Simulation summary

compound & space group & method & net spin moment [μB/atom] \\
\hline
Sr$_{2}$HfGeO$_{6}$ & I4/m, tetragonal & r2SCAN & 0.0 \\
BaSi & Pnma & r2SCAN & 0.0 \\
Ru$_{2}$AlSi$_{2}$ & P4/mmm, tetragonal & r2SCAN & 0.0 \\
strontium pyrotantalate (Sr$_{2}$Ta$_{2}$O$_{7}$) & Fd-3m, cubic & r2SCAN & 0.0 \\